Simulation summary

compound; space group; case; functional; remark; result
hcp Fe; P6_3/mmc, no. 194; (0001) facet, 3.8 Å thin film; rSCAN; doubtful; density of states N(E) averaged over approximately E_F ± 0.2 eV 1.873 states/eV per atom
MnRuP2; Pmn2_1, no. 31; (100) facet, 8.9 Å thin film; GGA-PBEsol; doubtful; density of states N(E) averaged over approximately E_F ± 0.2 eV 0.943 states/eV per atom
ScHf3; -; film with its surfaces parallel to the (0001) planes, about 10 Å thick, with zirconium in place of the outermost hafnium; GGA-PBE; -; density of states N(E) averaged over approximately E_F ± 0.2 eV 1.272 states/eV per atom
LiFeAs; -; film with its surfaces parallel to the (100) planes, about 8 Å thick, with cadmium in place of the outermost lithium; DFT-LDA; -; "density of states N(E) averaged over approximately E_F ± 0.2 eV 0.697 states/eV per atom; spin polarisation in the vicinity of the Fermi level -7.54 %; largest single-site spin moment (m_max) 2.055 Bohr magnetons"
Si2GeSn; P3m1; -; GGA-PBEsol; doubtful; density of states N(E) averaged over approximately E_F ± 0.2 eV 0.066 states/eV per atom
AlCu; R-3m; (11-20) surface, 6.9 Å film; GGA-PBEsol; doubtful; density of states N(E) averaged over approximately E_F ± 0.2 eV 0.352 states/eV per atom
Cu3Ni; Pm-3m, no. 221; (111) facet, 6.1 Å thin film; GGA-PBE; -; density of states N(E) averaged over approximately E_F ± 0.2 eV 0.473 states/eV per atom
Au2AgSn; Cmcm, no. 63; (001) facet, 9.8 Å thin film; DFT-LDA; doubtful; density of states N(E) averaged over approximately E_F ± 0.2 eV 0.353 states/eV per atom
Mg3Lu; Pm-3m, no. 221; (111) facet, 5.2 Å thin film; DFT-LDA; -; density of states N(E) averaged over approximately E_F ± 0.2 eV 1.193 states/eV per atom
GaNbSi2; P2_1, no. 4; (001) facet, 15.0 Å thin film; GGA-PBE; -; density of states N(E) averaged over approximately E_F ± 0.2 eV 0.373 states/eV per atom
Li2Zn; R3m, no. 160; (11-20) facet, 7.1 Å thin film; PBE+D4; -; density of states N(E) averaged over approximately E_F ± 0.2 eV 0.402 states/eV per atom
HfZrSi2; -; (001) film, about 12 Å thick (on the ordered crystal's own axes), with Ti for the outermost Zr; r²SCAN; -; density of states N(E) averaged over approximately E_F ± 0.2 eV 0.553 states/eV per atom
CsCl-type LiHg; -; (110) facet, 4.6 Å thin film; GGA-PBEsol; -; density of states N(E) averaged over approximately E_F ± 0.2 eV 0.577 states/eV per atom
WMoN2; Pnnm, no. 58; (100) facet, 7.4 Å thin film; GGA-PBE; -; density of states N(E) averaged over approximately E_F ± 0.2 eV 0.428 states/eV per atom
Si2CGe; Pmn2_1, no. 31; (100) facet, 5.1 Å thin film; GGA-PBE; -; density of states N(E) averaged over approximately E_F ± 0.2 eV 0.450 states/eV per atom
PdTe2; P-3m1; (11-20) surface, 6.1 Å film; r²SCAN; -; density of states N(E) averaged over approximately E_F ± 0.2 eV 0.382 states/eV per atom